DFT results

Q: What does DFT-r2SCAN give for orthorhombic Ba<sub>2</sub>Y<sub>2</sub>Ni<sub>4</sub>O<sub>11</sub> (space group Cmmm)?
A: The largest local spin magnetic moment μ<sub>spin</sub> is 1.050 μB.

Task: estimate the DFT-PBE result for hexagonal Mn<sub>6</sub>SnP<sub>4</sub> (space group P-6m2).
Answer: average volume per atom 12.5 Å³ per atom

Q: What does DFT-HSE06 give for InAlAsSb (space group R3m)?
A: The theoretical smallest direct gap is 0.765 eV.

Q: What does GFN1-xTB (tight binding) give for tetragonal ordered Ga<sub>0.8</sub>Al<sub>0.2</sub>N (space group I-4m2) ((100)-plane biaxial strain: -1.5%)?
A: The average volume per atom is 12.5 Å³ per atom.

Task: estimate the rev-vdW-DF2 result for hexagonal NbSn<sub>3</sub>Se<sub>8</sub> (space group P-6m2) (under uniaxial strain of +1.2% in the [11-20] direction).
Answer: electronic DOS in a window of about ±0.4 eV centered on the Fermi energy 0.501 states/eV per atom

Q: What does PBE+D3(BJ) give for tetragonal CuZnCl<sub>4</sub> (space group P-4m2)?
A: The average volume per atom is 23.4 Å³ per atom.

Task: estimate the PET-OMat-S (machine-learned potential) result for orthorhombic V<sub>2</sub>SnPbH<sub>2</sub> (space group Pmm2).
Answer: Hill shear modulus 37.02 GPa, modulus of elasticity (Hill average) 96.10 GPa, Poisson's ratio ν<sub>H</sub> in the Hill approximation 0.298, speed of sound (longitudinal, polycrystalline) 3.832 km/s, speed of sound (shear waves, polycrystal) 2.056 km/s and θ<sub>D</sub> from the mean sound velocity 286.5 K

Task: estimate the RPBE result for Ca3Zn2CdS3Se3 (space group P31m) (remark: doubtful).
Answer: reciprocal of the direction-averaged inverse hole effective mass 0.389 mₑ